Computed values

hydroxylated bixbyite In2O3(111) surface with 3.4 bridging OH groups per nm², N atom (in C4H13N2Si; bonded to 2 C and Si, and to In of the surface) of the adsorbed product of the step O-H* + SiH(NMe2)3 → O-SiH(NMe2)2* + HNMe2, adsorption density 0.56 nm⁻² | r2SCAN+rVV10 (remark: the product may have lower forms) | length of the N–C bond: 1.48 Å | length of the N–Si bond: 1.81 Å | N–In bond length to the surface: 2.44 Å | height z (z = 0 at the top heavy atom of the adsorbate-free surface): 0.7 Å
α-cristobalite SiO2(101) with 4.9 single silanols per nm², N atom (in C4H13MoN2O; bonded to 2 C and Mo; one of 2 alike) of the adsorbed product of the step O-Mo(NMe2)3* + H2O → O-Mo(NMe2)2(OH)* + HNMe2 (earlier: Mo(NMe2)4 binds at O-H and loses NMe2 as HNMe2), coverage 0.61 per nm² | r2SCAN+rVV10 (remark: not fully relaxed in its magnetic state; the product may have lower forms) | length of the N–C bond: 1.46 Å | length of the N–Mo bond: 1.91 Å | height z (z = 0 at the top heavy atom of the adsorbate-free surface): 2.4 Å